{"formula": "TlGeCl3", "sg": "Pna21", "xc": "r2SCAN+rVV10", "minimum directional electron effective mass [m_0]": 0.56, "m*e along the heaviest axis [m_0]": 2.61, "energy of the next band above the CBM at the same k-point, relative to the CBM [eV]": 0.17, "minimum CB to CB+1 separation ΔE_min around the CBM [eV]": 0.00, "absolute CBM offset between spin channels [eV]": 0.00, "hole effective mass in the lightest direction [m_0]": 0.42}
{"formula": "Au3CuTi4", "sg": "Amm2", "xc": "r2SCAN", "calculated density [g/cm3]": 10.79, "cohesive energy [eV per atom]": 4.49, "density of states at the Fermi energy [per eV per atom]": 0.794}
{"formula": "InPt4Sb3", "sg": "P63/mmc", "case": "(10-10) surface, slab: large", "xc": "BEEF-vdW, on RPBE's structures", "adsorption energy ΔE_H calculated with the BEEF-vdW functional [eV]": -0.16, "CO adsorption energy (BEEF-vdW) [eV]": -0.77, "BEEF-vdW adsorption energy difference E_ads(H) − E_ads(CO) [eV]": 0.61}
{"formula": "La3InO6", "sg": "Cmc21", "xc": "derived from HSE06, and from the study of self-trapping (r2SCAN+rVV10, with the carrier's self-interaction removed), with any spin-orbit correction", "calculated bandgap with any SOC correction, minus the depth of the hole polaron level [eV]": 2.69}
{"formula": "BiK3S3", "sg": "P213", "case": "(110) surface", "xc": "r2SCAN", "surface energy σ [J m-2]": 0.27}
{"formula": "Sn3NiSb4", "sg": "I-42m", "xc": "HSE06+D3", "total magnetic moment per atom [μB/atom]": 0.00}
{"formula": "Al17P18H3", "sg": "Cm", "xc": "r2SCAN", "enthalpy of formation [eV per atom]": -0.64}
{"formula": "Ba4Ni4CrO3(PO4)(P2O7)3", "sg": "P1", "xc": "r2SCAN+U", "V/N [Å³/atom]": 13.1}